Compound, Space group, Functional, γ_surf [J/m^2]
(213)-oriented CuAg2SbSe4 surface, "I-42m, No. 121", r²SCAN+rVV10, 0.43